Calculated properties

r2SCAN with a full core hole gives the mean spectrum of 8 random O atoms in amorphous indium-zinc oxide (1:5 In:Zn) (non-defective cell, melt-quench realization 4, spectrum broadened by 1 eV, photon energies calibrated using the experimental ZnO peak) (remark: not checked against measurements; a learned potential made the glass) a σ_peak (O K-edge absorption, 1st of 2 peaks) of 0.92 Mb and a σ_abs at O K-edge peak 2 of 2 of 0.74 Mb.
ωB97M-V/SMD//B3LYP-D4 gives aqueous-phase oxidation of the Si-Si bond of SiF3-SiF3 (Si cluster model) by H2O2 (3 additional explicit water molecules, 1 M etchant, stepwise oxidation) (remark: this method missed its lab check) a G_rel (TS5, H transfer, 25 °C, zero at separated reactants) of -0.5 kJ mol⁻¹, a G(fifth intermediate, adduct) − G(separated reactants) at 25 °C of -4.5 kJ mol⁻¹, a G(Int6, adduct) − G(separated reactants) at 25 °C of -8.7 kJ mol⁻¹, a Gibbs energy of the seventh transition state relative to the separated reactants (2 Si-O bonds form, Si-Si breaks, O-O breaks and H transfer, 25 °C) of 9.7 kJ/mol and a G(product complex) − G(separated reactants) at 25 °C of -599.2 kJ mol⁻¹.
DFT-r2SCAN gives germanium telluride (R3m) (polar rhombohedral structure, in compression along [2-1-10], other stresses relaxed) (remark: past the first instability in r2SCAN) a ΔV/V_0 at a compressive strain of 14% of 0.4 %, a ΔV/V_0 at a compressive strain of 16% of -0.5 %, a ΔV/V_0 at a compressive strain of 18% of -1.7 %, a ΔV/V_0 at a compressive strain of 19% of -2.4 %, a ΔV/V_0 at a compressive strain of 19.5% of -3.1 % and a ΔV/V_0 at a compressive strain of 20% of -4.2 %.
DFT-r2SCAN gives interstitial B at the coincidence interface of Si-terminated CoSi2(111) with bcc Ta(110) (most stable site, 1 solute atom per 1.22 nm² of interface area, commensurate at 5:8 surface cells, rotation 24.7°, ε(Ta) = 0.5% and -1.5%) (remark: an idealized interface, with no sites tried inside the Ta) a shortest B-Co distance from the solute of 2.00 Å, a shortest B-Si distance from the solute of 2.07 Å, a shortest B-Ta distance from the solute of 2.15 Å, an atoms-in-molecules (AIM) charge of the B solute atom of -1.35 e and a Voronoi volume of the B solute of 10.2 Å³.
DFT-r2SCAN predicts that interstitial I in HfN (Fm-3m) (most stable site, I takes a site of N and pushes that atom out, I next to 6 Hf and 12 N, host N displaced off the lattice sites) has a partial charge on iodine from Bader analysis of -0.82 e and a Bader atomic volume of iodine of 21.8 Å³.
r2SCAN ΔSCF on r2SCAN+rVV10 geometries gives a Si atom (in C3H9Si; bonded to 3 C, and to O of the surface) of reacted SiHMe3 (split into C3H9Si (on O) and H (on Zn)) on hydroxyl-terminated wurtzite ZnO(0001) with bridging OH at a surface density of 5.6 nm⁻² (coverage = 0.92/nm2) (remark: not checked against measurements; the slab has an unscreened polarization field; other products may be lower) a core-level Si 2p3/2 binding-energy shift (relative to Si bonded to H and 3 C in gaseous SiHMe3) of -2.51 eV, an initial-state part of the Si 2p3/2 shift (relative to Si bonded to H and 3 C in gaseous SiHMe3) of -1.44 eV and a final-state (screening) part of the Si 2p3/2 shift (relative to Si bonded to H and 3 C in gaseous SiHMe3) of -1.07 eV.
LAK on r2SCAN geometries predicts that an O atom (bonded to 1 In, 2 Ga and 1 Zn at 1.82 to 2.16 Å) in amorphous In-Ga-Zn-O (In:Ga:Zn = 1:2:1) (undefected host, quenched structure no. 5) (remark: such values missed their lab check; a learned potential made the glass) has a ¹⁷O QCC (C_Q) of -2.20 MHz.
DLPNO-CCSD(T)/CBS//B3LYP-D4 plus ωB97M-V/SMD solvation gives hydrolytic cleavage of the aluminum–phosphorus bond of the AlP model compound Al(OH)2(H2O)-PH2 by H2O in an aqueous medium (hydrolytic cleavage in neat water with 3 additional explicit waters) (remark: this method missed its lab check; the change with temperature is unreliable; the metal has fewer neighbors than in many solids, so may react far more easily than its film; the metal may hold too few waters; ωB97M-V's barriers on metals are below measured ones) a log10 of the Eyring rate constant per bond (s⁻¹) in pure water at 80 °C of 5.1 and a log10 of the Eyring rate constant per bond (s⁻¹) in pure water at 160 °C of 5.2.
LAK on r2SCAN geometries gives an In atom (bonded to 5 O; 3.25 Å from the defect) at interstitial H (charge -1; as a hydroxyl; nearest metals In at 2.5 Å, In at 2.6 Å, In at 2.6 Å, In at 2.7 Å and In at 3.0 Å) in amorphous In2O3 (a-In2O3) (remark: such values missed their lab check, which had only other elements; a learned potential made the glass; it may ionize in a larger cell; metals trap two of the electrons, and in HSE06 such forms are almost never as stable as charge +1; includes a lasting rearrangement of the glass) an indium-115 quadrupolar coupling C_Q of 242 MHz.
transition-state theory on RPBE//r2SCAN+rVV10 predicts that the reaction NH2* → NH* + H* (decomposition of an adsorbed fragment; the group's H moves to a surface C atom that is two bonds from its site) at two neighbouring top atoms (C-NH2 and bare C) on otherwise H-terminated diamond(111) (periodic cell with a 0.88 nm² cross section) (remark: r2SCAN+rVV10 missed its lab check on barriers) has a lg(k/s⁻¹) for passage through the transition state at 700 °C of 7.1, a lg(k/s⁻¹) for passage through the transition state at 900 °C of 8.1 and a lg(k/s⁻¹) for passage through the transition state at 1100 °C of 8.8.
PBEsol ΔSCF on r2SCAN+rVV10 geometries predicts that an O atom (in CO; bonded to C; one of 2 alike) of the adsorbed product of the step Co(C5H5)(CO)* → Co(C5H5)* + CO* (earlier: CoCp(CO)2 dissociates at its bond to CO) on bare Co(0001) slab (coverage = 1.19/nm2) (remark: its lab check passed, but had no case like this; the product may have lower forms) has an O 1s core-level binding energy (CLBE, Fermi-level reference, aligned to one measured peak) of 532.04 eV.
TASK predicts that O vacancy with added F near the amorphous HfO2/amorphous Al2O3 interface (1.9 Å into the a-HfO2 from interface 1) (remark: one site in one model; a nearby site is lower; a lower state of another sort isn't counted; the same calculation in HSE06 missed its lab check) has a (+1/-1) charge transition level above the VBM of amorphous HfO2 of 4.07 eV.
DFT-r2SCAN predicts that silver (Fm-3m) (under uniaxial tension along [111], all other stress components relaxed) has a minimum eigenvalue of the acoustic tensor at 5% tensile strain of 9.1 GPa and a minimum eigenvalue of the acoustic tensor at 7.5% tensile strain of 3.9 GPa.
DFT-HSE06 predicts that Si-site Rh in β-silicon carbide (3C polytype, charge 0, spin 1/2, about C3v symmetry, nucleus: Rh with 4 C at 1.99 to 2.03 Å, part of the defect and with the most spin) has a Voronoi spin population of the atom of 0.352 electrons, a N_p↑ − N_p↓ in the atom's PAW sphere of 0.045 electrons and a d contribution to the site's PAW-sphere spin magnetisation of 0.254 electrons.
DFT-r2SCAN gives the bound F–vacancy pair, with the vacancy on the Pt site, in platinum dialuminide (Fm-3m) (remark: not checked against measurements; the lowest interstitial has a host atom off its site, which may take a high barrier to reach; in the undisturbed crystal it would dissolve less, bind to vacancies more strongly and perhaps move faster) a log10 of the vacancy-to-host-atom ratio at which half of the fluorine is trapped at 100 °C of -24.6, a log10 of the vacancy-to-host-atom ratio at which half of the fluorine is trapped at 400 °C of -13.7 and a log10 of the vacancy-to-host-atom ratio at which half of the fluorine is trapped at 800 °C of -8.7.
DFT-r2SCAN gives an O vacancy with added H near the interface of amorphous HfO2 on amorphous InGaZnO4 (0.8 Å into the amorphous InGaZnO4 from interface 1) (remark: one site in one model; a nearby site is lower; a lower state of another sort isn't counted; includes a wider rearrangement of the stack; a lower structure may be missing; the passivant doesn't stay bonded at the defect; not checked against measurements) an energy required to remove the H atom to a free atom, with the Fermi level at the VBM of amorphous InGaZnO4 of 5.09 eV, a binding energy with respect to atomic H (positive = exothermic binding) at E_F = E_V + E_g/2 of amorphous InGaZnO4 of 4.33 eV and a binding energy of H relative to a free H atom (positive if bound), Fermi level at the CBM of amorphous InGaZnO4 of 3.58 eV.
ωB97M-V//ωB97X-D3(BJ) gives the gas-phase dissociation Sb(NHMe)3 → Sb(NHMe)2 + NHMe (remark: not checked against measurements) a bond dissociation energy D_0 of 2.60 eV.
RPBE//rev-vdW-DF2 gives the reaction Rh(acac)(cod)* → Rh(cyclo[CH2CH2CHCHCH2CHCHCH])(acac)* + H* on Rh(111) precovered with 4.5 C2H5 per nm² (1.57 nm² cell, acac: acetylacetonate, cod: 1,5-cyclooctadiene) (remark: it binds differently on the clean surface) a TS energy shift, covered minus clean surface, gas-referenced of 1.21 eV.
DFT-HSE06 predicts that Y-site Zn in cubic yttrium oxide (charge 0, spin 1/2, on the Y site with 6 O at a mean 2.28 Å, about C1 symmetry, nucleus: O with 1 Zn at 2.21 Å and 3 Y at 2.29 to 2.33 Å, 2.95 Å from the atom with the most spin) (remark: a lower, rearranged state exists) has a smallest-magnitude principal value of the ¹⁷O hyperfine tensor of 1.43 MHz, an intermediate-magnitude principal value of the ¹⁷O hyperfine tensor of 1.48 MHz, a ¹⁷O HFC principal value A_ii (greatest in magnitude) of -21.8 MHz and a core-polarisation term of the isotropic ¹⁷O HFCC of 6.48 MHz.
binary-encounter-Bethe (BEB) theory on G0W0 levels//ωB97X-D3(BJ) gives gaseous SnCl3(OSiMe3) (name: trichloro(trimethylsiloxo)tin) (remark: not checked against measurements) an electron collisional ionisation rate coefficient in a Maxwellian plasma with kT_e = 2 eV of 4e-16 m³/s, an electron collisional ionisation rate coefficient in a Maxwellian plasma with kT_e = 3 eV of 4.2e-15 m³/s, an electron collisional ionisation rate coefficient in a Maxwellian plasma with kT_e = 5 eV of 3.2e-14 m³/s and an electron collisional ionisation rate coefficient in a Maxwellian plasma with kT_e = 10 eV of 1.8e-13 m³/s.
HSE06 on r2SCAN geometries gives an O atom (bonded to 3 In; 2.68 Å from the defect) at an O vacancy holding one H (charge -1; as H on metal; the missing O was bonded to 3 In and 1 Zn; nearest metals In at 2.1 Å, In at 2.1 Å, Zn at 2.2 Å, In at 2.6 Å and Zn at 3.7 Å) in amorphous In-Ga-Zn-O (In:Ga:Zn = 10:1:1) (remark: such values missed their lab check; a learned potential made the glass; it may ionize in a larger cell; metals trap two of the electrons, and in HSE06 such forms are almost never as stable as charge +1) a ¹⁷O QCC (C_Q) of 5.95 MHz.
r2SCAN+rVV10 gives the band of the N-H stretch of weakly hydrogen-bonded NH bonded to two Si (9 modes per cell) on β-Si3N4(0001) with 6.0 F and 6.0 NH per nm² (lateral cell size 1.5 nm²) (remark: such values missed their lab check in r2SCAN+rVV10; rough for a hydrogen-bonded group) an anharmonic wavenumber estimated from a Morse potential of 3376 cm⁻¹.
harmonic transition-state theory on r2SCAN+rVV10//rev-vdW-DF2 gives the reaction Ir(CH2CHCH2)3* → Ir(CH2CHCH2)2* + CH2CHCH2* on Ir(111) precovered with 5.0 O per nm² (1.61 nm² cell) (remark: the same calculation in rev-vdW-DF2 missed its lab check on clean surfaces' barriers; DFT didn't follow the whole path; may be too fast, as any rise to the separated fragments isn't counted) a log10 of the forward rate constant in s⁻¹ at 200 °C of 10.7, a log10 of the forward rate constant in s⁻¹ at 300 °C of 11.0 and a log10 of the forward rate constant in s⁻¹ at 400 °C of 11.3.
DFT-r2SCAN predicts that an O vacancy near the SiO2/4H-SiC(1-100) interface (1.3 Å into the amorphous SiO2 from interface 1, at a site bonded to 2 Si, Fermi level at the VBM of 4H-SiC, against O2 molecules) (remark: one site in one model; its rebonding leaves an atom further out short of a bond; not converged with the cell's size; not checked against measurements) has a defect formation energy in charge state +2 of 6.34 eV.
r2SCAN+rVV10//rev-vdW-DF2 gives the reaction AlCl3* → AlCl2* + Cl* on Al/Ni-terminated NiAl(110) precovered with 3.2 CH2CHCH2 per nm² (0.94 nm² cell) (remark: the same calculation in rev-vdW-DF2 missed its lab check on clean surfaces' barriers; the surface itself rearranges) an activation barrier relative to the adsorbed reactant of 0.63 eV and a TS energy shift, covered minus clean surface, gas-referenced of -0.03 eV.
HSE06 on r2SCAN geometries gives hexagonal SiC (4H, P6₃mc) with 3.0×10²¹ Tl atoms/cm³ occupying 6.25% of the Si positions (dopants: neutral and periodic, site: hexagonal, neighbors: 4 C, lattice: undoped r2SCAN, site symmetry: 3m, SOC: off) (remark: not checked against measurements; another form is close in energy, and other methods may prefer it; the conduction band edge is ill-defined) a doping-induced shift of the lowest level of the split conduction band edge (minority spin) of -0.092 eV, a spectral weight of the lowest component of the split conduction band minimum in the minority-spin channel of 21 %, a doping-induced shift of the second-lowest level of the split conduction band edge (minority spin) of 0.142 eV, a spectral weight of the second-lowest-energy component of the split conduction band minimum in the minority-spin channel of 23 %, a shift on doping of the third-lowest level of the split conduction band edge (minority spin) of 0.587 eV and a spectral weight of the third-lowest level into which the conduction band edge splits, minority spin of 33 %.
DFT-HSE06 predicts that the Fe_Mo-V_Se defect pair in a free-standing 2H-MoSe2 monolayer (remark: a charge is only barely stable; such values missed their lab check) has a (-1/-2) level relative to the valence band maximum of 1.92 eV, a (-1/-2) level's depth below the conduction band minimum of 0.05 eV and an absolute (-1/-2) transition level (vacuum level = 0) of -3.80 eV.
r2SCAN on HSE06 geometries predicts that Fe on Ga's site next to S on O's site in beta-Ga2O3 (C2/m) (charge +2, spin 5/2, on the O site with 3 Ga at a mean 1.91 Å and the Ga site with 6 O at a mean 2.00 Å, about C1 symmetry, nucleus: Ga with 4 O at 1.84 to 1.86 Å, 3.37 Å from the atom with the most spin) has a Voronoi spin population of the atom of 0.008 electrons.
DFT-HSE06 predicts that interstitial F in Al8SbAs7 (F-43m) (an ordered alloy, with the pure elements as reservoirs) (remark: a lower state may be missing; not checked against measurements) has an E_form (E_F at midgap) of -3.09 eV, a favoured charge state with the Fermi energy at the middle of the band gap of -1 e, a formation energy in the +1 charge state with the Fermi level at the valence band maximum of -2.69 eV, a formation energy in the 0 charge state with the Fermi level at the valence band maximum of -2.53 eV and a formation energy in the -1 charge state with the Fermi level at the valence band maximum of -2.26 eV.
PBEsol ΔSCF on r2SCAN+rVV10 geometries gives an F atom (bonded to C) of intact adsorbed CH2F2 on (2×2)-O/Ru(0001) (0.25 ML, hcp hollow) (coverage = 0.99/nm2) (remark: its lab check passed, but had no case like this) a F 1s core-level binding energy (CLBE, Fermi-level reference, aligned to one measured peak) of 687.46 eV.
DFT-PBEsol predicts that rutile TiO2 codoped with 2 Ga_Ti and 1 W_Ti per 16 f.u. (most stable configuration found, relaxed to zero stress, Fmm2, undistorted rutile cell axes a ≤ b) (remark: the same calculation in r2SCAN+rVV10 missed its lab check; the cell is polar, so this may be a frozen ferroelectric's response; undoped rutile TiO2 comes out much too soft) has an a-axis soft-mode frequency of 30 cm⁻¹, a soft-mode frequency (E ∥ b) of 30 cm⁻¹, a soft-mode wavenumber along c of 51 cm⁻¹, a ratio of the soft-mode dielectric strength to the ionic permittivity along a of 0.64, a fraction of the b-axis ionic permittivity due to the soft mode of 0.64 and a relative weight of the soft mode in the phonon part of the permittivity (E ∥ c) of 0.59.
PBEsol on r2SCAN geometries gives interstitial vanadium in Nb4N3 (I4/mmm) (remark: not checked against measurements) a solution energy of V relative to bulk V of 5.01 eV.